First-principles data

Si3Ge (space group P-4m2) in which Bi replaces 1.56% of the Ge atoms (1.9×10²⁰ cm⁻³), long-range-ordered alloy, regularly spaced neutral dopants, constrained to the pristine r2SCAN cell, no SO coupling; TASK on r²SCAN geometries (remark: not checked against measurements; the sampled k-points may miss some valleys); Fermi level referenced to the CBM in the charged, jellium-compensated undoped cell with as many conduction electrons 0.269 eV
cubic SrTiO3 (Pm-3m) with W on 3.7% of the Ti sites (6.2×10²⁰ cm⁻³), periodic array of neutral dopants, at the undoped r2SCAN lattice, no spin-orbit coupling; LAK on r²SCAN geometries (remark: not checked against measurements); E_F − E_C 0.193 eV
MgZnO2:H (space group Pmc2₁) with H substituting 6.25% of O, [H_O] = 2.6×10²¹ cm⁻³, ordered alloy, periodic array of neutral dopants, site beside 2 Mg and 2 Zn, at the undoped r2SCAN lattice, site symmetry m, no spin-orbit coupling; TASK on r²SCAN geometries (remark: not checked against measurements; another form is close in energy, and other methods may prefer it); Fermi level position above the conduction band edge of the undoped host in the rigid-band approximation (RBA) at the same electron count 1.484 eV; electronic density of states at E_F from the undoped band structure, rigidly filled with the same number of conduction electrons 3.4e+21 per eV per cm³
F-43m ZnSe with [Cl_Se] = 1.4×10²¹ cm⁻³ (6.25% of Se sites), without spin-orbit coupling, periodic arrangement of neutral dopant atoms, undoped bulk r2SCAN cell dimensions; LAK on r²SCAN geometries (remark: not checked against measurements; the sampled k-points may miss some valleys); Fermi level referenced to the CBM in the charged, jellium-compensated undoped cell with as many conduction electrons 1.235 eV
AlAs (F-43m) with Te on 1.56% of the As sites (3.4×10²⁰ cm⁻³), periodic array of neutral dopants, at the undoped r2SCAN lattice, no spin-orbit coupling; LAK on r²SCAN geometries (remark: not checked against measurements); E_F − E_C 0.191 eV
InGaZnO4:V (R3m, 11.1% substitution on the Zn site, [V] = 1.4×10²¹ cm⁻³), crystal with separate Ga and Zn layers, neutral dopants in a periodic supercell, undoped r2SCAN lattice parameters, without SOC; HSE06 on r²SCAN geometries (remark: not checked against measurements); Fermi level referenced to the CBM in the charged, jellium-compensated undoped cell with as many conduction electrons 1.374 eV
P6_3mc InN with a substitutional Ge_In concentration of 8.9×10²⁰ cm⁻³ (2.78% of In sites), without spin-orbit coupling, periodic arrangement of neutral dopant atoms, undoped bulk r2SCAN cell dimensions; TASK on r²SCAN geometries (remark: not checked against measurements); Fermi level position above the conduction band edge of the undoped host in the rigid-band approximation (RBA) at the same electron count 1.530 eV; electronic density of states at E_F from the undoped band structure, rigidly filled with the same number of conduction electrons 1.5e+21 per eV per cm³
substitutionally Cl-doped w-CdSe (P6₃mc), Cl_Se at 2.78% site fraction of the Se sublattice, 4.9×10²⁰ cm⁻³, regular array of uncharged dopant atoms, r2SCAN+rVV10-optimized cell of the undoped host, spin-orbit effects omitted; HSE06 on r²SCAN geometries (remark: not checked against measurements); E_F − E_C 1.095 eV
MgZnO2 (Pmc21) with In on 3.12% of the Zn sites (6.6×10²⁰ cm⁻³), ordered alloy, periodic array of neutral dopants, at the undoped r2SCAN lattice, no spin-orbit coupling; TASK on r²SCAN geometries (remark: not checked against measurements); Fermi level position above the conduction band edge of the undoped host in the rigid-band approximation (RBA) at the same electron count 0.687 eV; electronic density of states at E_F from the undoped band structure, rigidly filled with the same number of conduction electrons 1.6e+21 per eV per cm³
Zn2SnO4 (P4122) with Ta on 6.25% of the Sn sites (7.7×10²⁰ cm⁻³), periodic array of neutral dopants, at the undoped r2SCAN lattice, no spin-orbit coupling; TASK on r²SCAN geometries (remark: not checked against measurements); E_F − E_C 0.863 eV
InGaZnO4:B (R3m, 11.1% substitution on the Zn site, [B] = 1.4×10²¹ cm⁻³), ordered uncharged dopants of point symmetry m, crystal with separate gallium and zinc layers, r2SCAN-optimized lattice of the undoped material, spin-orbit effects ignored; HSE06 on r²SCAN geometries (remark: not checked against measurements; another form is close in energy, and other methods may prefer it); Fermi level referenced to the CBM in the charged, jellium-compensated undoped cell with as many conduction electrons 1.374 eV
Zn2SnO4 (P4122) with In at 3.12% of the Zn positions and a dopant density of 7.7×10^20 cm^-3, charge-neutral periodic doping, site bonded to 6 oxygen atoms, cell fixed to the undoped r2SCAN lattice, dopant site symmetry 2, no spin-orbit interaction; LAK on r²SCAN geometries (remark: not checked against measurements; another form is close in energy, and other methods may prefer it); Fermi level referenced to the CBM in the charged, jellium-compensated undoped cell with as many conduction electrons 0.947 eV
MgZnO2 (Pmc21) with Ga on 6.25% of the Zn sites (1.3×10²¹ cm⁻³), ordered alloy, periodic array of neutral dopants, at the undoped r2SCAN lattice, no spin-orbit coupling; HSE06 on r²SCAN geometries (remark: not checked against measurements); Fermi level referenced to the CBM in the charged, jellium-compensated undoped cell with as many conduction electrons 1.144 eV
InSb (F-43m) with Ge on 3.12% of the In sites (4.5×10²⁰ cm⁻³), periodic array of neutral dopants, at the undoped r2SCAN+rVV10 lattice, no spin-orbit coupling; HSE06 on r²SCAN geometries (remark: not checked against measurements); Fermi level position above the conduction band edge of the undoped host in the rigid-band approximation (RBA) at the same electron count 0.979 eV; electronic density of states at E_F from the undoped band structure, rigidly filled with the same number of conduction electrons 2.5e+21 per eV per cm³
hexagonal InN (P63mc) with Si substituting for 6.25% of the In atoms (2.0×10²¹ cm⁻³), without spin-orbit coupling, periodic arrangement of neutral dopant atoms, undoped bulk r2SCAN cell dimensions; LAK on r²SCAN geometries (remark: not checked against measurements); E_F − E_C 1.922 eV
InGaZnO4:Zr (R3m) at a doping concentration of 4.9×10²⁰ cm⁻³ (4% of Zn replaced), crystal with separate Ga and Zn layers, neutral dopants in a periodic supercell, undoped r2SCAN lattice parameters, without SOC; LAK on r²SCAN geometries (remark: not checked against measurements); Fermi level referenced to the CBM in the charged, jellium-compensated undoped cell with as many conduction electrons 1.109 eV
Si3Ge (space group P-4m2) in which Sb replaces 1.04% of the Si atoms (3.8×10²⁰ cm⁻³), ordered alloy, neutral dopant supercell, mm2 site bonded to 2 Si and 2 Ge, cell not relaxed after doping (undoped r2SCAN lattice), no spin-orbit; LAK on r²SCAN geometries (remark: not checked against measurements; another form is close in energy, and other methods may prefer it; the sampled k-points may miss some valleys); E_F − E_C 0.267 eV
CdTe (space group F-43m) doped with 2.3×10²⁰ cm⁻³ Br occupying 1.56% of the Te sublattice, regular array of uncharged dopant atoms, r2SCAN+rVV10-optimized cell of the undoped host, spin-orbit effects omitted; LAK on r²SCAN geometries (remark: not checked against measurements); Fermi level position above the conduction band edge of the undoped host in the rigid-band approximation (RBA) at the same electron count 0.747 eV; electronic density of states at E_F from the undoped band structure, rigidly filled with the same number of conduction electrons 7.1e+20 per eV per cm³